First-principles data

formula & space group & case & functional & result \\
\hline
NiLa & Cmcm & biaxially strained by -2% in the (001) plane & r²SCAN & longest distance from La to its first shell of neighbours 3.151 Å; strain normal to the (001) plane 2.612 % \\
La8Sb3As2S3 & C2/m & -0.5% uniaxial strain along [001] & r²SCAN & longest distance from La to its first shell of neighbours 3.190 Å; mean transverse strain 0.147 % \\
La2Ba2O5 & P21/c & biaxially strained by +1.5% in the (001) plane & r²SCAN & longest distance from La to its first shell of neighbours 2.657 Å; strain normal to the (001) plane -1.284 % \\